Compound & Case & Method & Remark & Result \\
\hline
N2 adsorbed on the Mo (110) facet & - & rev-vdW-DF2 & this method missed its lab check & E_ads (negative if bound) -1.61 eV; E_form using NH3 gas and H2 gas as references 0.08 eV \\
reaction of H3PO4 with InCl2(H2O)–SbH2 (model compound for InSb) that cleaves the In–Sb linkage in aqueous solution & 3 further explicit waters, etchant at 1 mol/L, a path on which the metal first binds the new group & ωB97M-V/SMD//B3LYP-D4 & this method missed its lab check; includes the metal's uptake of water; the metal may hold too few waters & electronic energy change from the isolated reactants to the product complex -23.5 kJ mol⁻¹ \\
the aqueous equilibrium [Hf(OH)4(H2O)2] + H4SiO4 ⇌ [Hf(H3SiO4)(OH)3(H2O)2] + H2O & ligand, in any protonation state: silicate & ωB97M-V/SMD//B3LYP-D4 with 12 explicit outer waters plus a DLPNO-CCSD(T) correction found without them & not checked against measurements, and ωB97M-V/SMD's mean absolute error on binding constants is 1.8 log units & common logarithm of the reaction equilibrium constant at 25 °C 4.0 \\
vacuum-separated ZrO2 (101) slab containing 3 cation layers and constructed from the monoclinic structure (space group P21/c) & bare & HSE06 on r2SCAN+rVV10 geometries & not checked against measurements; it may have no barrier to the lower form; only metastable; the k-mesh can miss a band edge & IP (average of both sides) 7.63 eV; E_vac − E_CBM averaged over both faces 2.67 eV; calculated bandgap (counting any surface states) 4.97 eV \\